r²SCAN+SOC predicts that IrSb (P63/mmc) has a density of electronic states g(E) within roughly 0.2 eV on either side of the Fermi level of 0.458 states/eV per atom and a ⟨vF⟩ of 7.436 10⁵ m/s.